BaAg2GeSe2S2 in C2, electrons | HSE06 + spin-orbit coupling | S (900 K, doping 1e+18 cm⁻³) -561 μV/K | S (900 K, doping 1e+19 cm⁻³) -365 μV/K | S (900 K, doping 1e+20 cm⁻³) -186 μV/K | S (900 K, doping 1e+21 cm⁻³) -76 μV/K
Rh2As in Fm-3m | r2SCAN meta-GGA | SC transition temperature (mu star = 0.10) 0.00 K | SC transition temperature (mu star = 0.16) 0.00 K
La3AlS6 in Cmc21, orthorhombic | r2SCAN+rVV10 | upper bound on the polarization switching barrier 268 meV/atom | upper limit on the depth of the polar energy well 268 meV/atom | upper bound on the ideal switching field 194 MV/cm | energy of the nonpolar reference structure relative to the polar phase 268 meV/atom
Ba3Zn3(TeO6)(PO4)2 in P321, holes | HSE06 + spin-orbit coupling | S (600 K, doping 1e+18 cm⁻³) 767 μV/K | S (600 K, doping 1e+19 cm⁻³) 569 μV/K | S (600 K, doping 1e+20 cm⁻³) 370 μV/K | S (600 K, doping 1e+21 cm⁻³) 173 μV/K
MnGa2WO8 in Cmmm, orthorhombic | r2SCAN+U | highest lattice vibrational frequency 876 cm-1 | phonon band centre 400 cm-1 | θD (from mean phonon frequency) 767 K | largest gap in the vibrational density of states (VDOS) 0 cm-1 | zero-point vibrational energy 74.3 meV/atom | cV(298 K) 0.429 kJ/(kg K)
SrAu2S4 in I41/a, tetragonal | HSE06 hybrid DFT | optical permittivity ε_opt 7.96 | optical index n 2.82 | linear birefringence 0.602 | normal-incidence reflectance below the band gap 0.227 | electronic polarizability 26.5 Å³ per formula unit
ZnSiSb2 in I-42d | r2SCAN+rVV10 | Δa/a (%) per 1% ΔV/V 0.34 | percent c-axis strain at 1% volumetric strain 0.32
Cs2HgSe2 in Pbam, electrons | r2SCAN + spin-orbit coupling | S (900 K, doping 1e+18 cm⁻³) -616 μV/K | S (900 K, doping 1e+19 cm⁻³) -420 μV/K | S (900 K, doping 1e+20 cm⁻³) -238 μV/K | S (900 K, doping 1e+21 cm⁻³) -110 μV/K
iron(III) hypophosphite in R-3, rhombohedral | r2SCAN+rVV10 | mean force-constant self-term for Fe 246 N/m | mean force-constant self-term for H 155 N/m | mean force-constant self-term for P 876 N/m | mean force-constant self-term for O 335 N/m
SrCuAs in P63/mmc, hexagonal, at a temperature of 600 K | r2SCAN meta-GGA | median free path ℓ of the phonons that carry heat 12 nm | median group velocity of heat-carrying phonons 2.4 km/s | thermal-conductivity-weighted median phonon lifetime 4.7 ps
SrBe3O4 in P-62c, hexagonal | r2SCAN meta-GGA | E_hull 0.0 meV/atom | E_coh 6.06 eV per atom | ρ_calc 3.65 g cm⁻³
tetragonal sodium tetrahydroborate in P42/nmc, tetragonal | r2SCAN meta-GGA | root-mean-square displacement of sodium along the c axis at 298 K 0.148 Å | square root of the mean-square displacement (MSD) of Na along an axis normal to c at 298 K 0.182 Å | root-mean-square displacement of boron along the c axis at 298 K 0.145 Å | square root of the mean-square displacement (MSD) of B along an axis normal to c at 298 K 0.149 Å | root-mean-square displacement of hydrogen along the c axis at 298 K 0.217 Å | square root of the mean-square displacement (MSD) of H along an axis normal to c at 298 K 0.227 Å
rubidium calcium hydride in Pm-3m, cubic, valence-band holes | HSE06 + spin-orbit coupling | maximum S²σ/τ at room temperature 28 ×10¹⁰ W/(m K² s) | maximum S²σ/τ at 600 K 34 ×10¹⁰ W/(m K² s) | maximum S²σ/τ at 900 K 33 ×10¹⁰ W/(m K² s)
K2C2O4·H2O in C2/c, electrons | HSE06 + spin-orbit coupling (remark: The electrons are so heavy that they may hop rather than move in bands, which the calculation assumes) | maximum S²σ/τ at room temperature 11 ×10¹⁰ W/(m K² s) | maximum S²σ/τ at 600 K 11 ×10¹⁰ W/(m K² s) | maximum S²σ/τ at 900 K 10 ×10¹⁰ W/(m K² s)
MgHfO3 in R-3 | HSE06 hybrid DFT | optical permittivity ε_opt 3.56 | optical index n 1.89 | linear birefringence 0.119 | normal-incidence reflectance below the band gap 0.094 | electronic polarizability 6.30 Å³ per formula unit
HTT La2NiO4 | r2SCAN+U | Δa/a (%) per 1% ΔV/V 0.36 | percent c-axis strain at 1% volumetric strain 0.27
Ba3Lu2O6 in I4/mmm, tetragonal, electrons in the conduction band | HSE06 + spin-orbit coupling | S (300 K, doping 1e+18 cm⁻³) -544 μV/K | S (300 K, doping 1e+19 cm⁻³) -346 μV/K | S (300 K, doping 1e+20 cm⁻³) -149 μV/K | S (300 K, doping 1e+21 cm⁻³) -21 μV/K
LiBeN in P21/c, monoclinic, electrons in the conduction band | HSE06 + spin-orbit coupling | maximum S²σ/τ at room temperature 3.4 ×10¹⁰ W/(m K² s) | maximum S²σ/τ at 600 K 9.5 ×10¹⁰ W/(m K² s) | maximum S²σ/τ at 900 K 18 ×10¹⁰ W/(m K² s)
YCoAl2 in Cmcm, orthorhombic | r2SCAN meta-GGA | Eliashberg coupling constant λ 0.44 | percentage of the electron-phonon coupling constant λ from the three lowest branches 24 % | superconducting critical temperature Tc 0.69 K | superconducting critical temperature Tc (anisotropic calculation) 0.88 K | McMillan Tc 0.81 K | Tc^AD 0.82 K
cesium chromium trichloride in C2/c, monoclinic, Cl 2p XPS peak, reference: BiOCl, in space group 129 | r2SCAN meta-GGA | binding energy relative to the valence band maximum 198.48 eV | core-level shift 2.98 eV | initial-state CLS 2.43 eV | final-state relaxation component of ΔBE 0.54 eV
BaMgAs2 in Fmm2, orthorhombic, electrons in the conduction band | r2SCAN + spin-orbit coupling (remark: The undoped crystal's own electrons and holes change the coefficient by 10 μV/K or more up to 10¹⁹ per cm³ at 300 K, up to 10¹⁹ at 600 K and up to 10²⁰ at 900 K, and the second set's often at heavier doping and lower temperature too. Those values hang on the gap, and on giving electrons and holes the same relaxation time. r2SCAN usually makes a gap too narrow. HSE06 gives these bands a gap of 0.12 eV) | S (300 K, doping 1e+18 cm⁻³) -106 μV/K | S (300 K, doping 1e+19 cm⁻³) -94 μV/K | S (300 K, doping 1e+20 cm⁻³) -40 μV/K
Sr(OH)2 in Pnma, electrons | HSE06 + spin-orbit coupling | maximum S²σ/τ at room temperature 2.8 ×10¹⁰ W/(m K² s) | maximum S²σ/τ at 600 K 7.9 ×10¹⁰ W/(m K² s) | maximum S²σ/τ at 900 K 14 ×10¹⁰ W/(m K² s)
Sr2Zr7O16 in R-3, holes | r2SCAN + spin-orbit coupling | maximum S²σ/τ at room temperature 6.4 ×10¹⁰ W/(m K² s) | maximum S²σ/τ at 600 K 12 ×10¹⁰ W/(m K² s) | maximum S²σ/τ at 900 K 16 ×10¹⁰ W/(m K² s)
HgCd2O3 in R-3m | HSE06 + spin-orbit coupling | intrinsic a-axis thermopower at 900 K -392 μV/K | Sc (undoped, 900 K) -568 μV/K